Simulation summary

r2SCAN meta-GGA predicts that Mg3Y6CuNi2 (space group No. 65) has a computed Eg of 0.00 eV.
PBE0 predicts that Ba2Ca2P2O (space group No. 139) has a computed Eg of 1.84 eV.